First-principles data

(111)-oriented CoSi2 with a bare surface ending in the atomic planes Si, Co, Si, surface Co atom (bonded to 7 Si, and to B of the adsorbate; 0.6 Å below the adsorbate-free surface's top heavy atom) beside intact adsorbed BCl3, coverage 0.91 per nm² by r2SCAN on r2SCAN+rVV10 geometries (remark: at best metastable, as a reacted form is lower) → ground-state QTAIM charge of Co -1.14 e, final-state partial charge on Co from Bader analysis, including the charge of the core hole -0.88 e
clean Co(0001) surface, surface Co atom (bonded to 9 Co, and to Ga of the adsorbate; level with the adsorbate-free surface's top heavy atom; one of 3 alike) beside reacted GaMe3 (split into CH3Ga (on Co) and 2 × CH3 (on Co)), coverage 1.19 per nm² by r2SCAN on r2SCAN+rVV10 geometries (remark: other products may be lower) → ground-state QTAIM charge of Co -0.13 e, final-state partial charge on Co from Bader analysis, including the charge of the core hole -0.20 e, local spin magnetic moment on Co in the ground state 1.70 Bohr magnetons, site-resolved Co spin moment after core-hole creation 0.38 Bohr magnetons